S3SbV in P3m1, no. 156
functional: rev-vdW-DF2
formation energy: -0.52 eV per atom

BiTl in Pm-3m, no. 221, at 1.5 gigapascals
functional: r2SCAN
density of states within about 0.2 eV of the Fermi level: 0.540 states/eV per atom
mean Fermi velocity: 11.87 10⁵ m/s